Compound; Symmetry; Case; Method; Density of states within about 0.4 eV of the Fermi level [states/eV per atom]
SrGa2Al6; P4/mmm; -; MS0; 0.406
ScNi8Au3; R3m; neutral gold vacancy defect (Vac_Au) (next to 1 Au, 12 Ni and 3 Sc), 36-atom simulation cell; r²SCAN+rVV10; 1.095
LaYOs4; F-43m; -; HSEsol; 0.796
Zr4AuC2As; P-6m2; tantalum on the zirconium site (Ta_Zr) (site 2 of 2), 1 in every 16 substituted; HSE06; 0.413